Computed values

[DFT (PBEsol)] LiC2O2 (C2/m, monoclinic): ΔEf = -1.12 eV atom⁻¹
[DFT (PBEsol)] BaCa3Ge4O12 (Pm, monoclinic): ΔEf = -2.33 eV atom⁻¹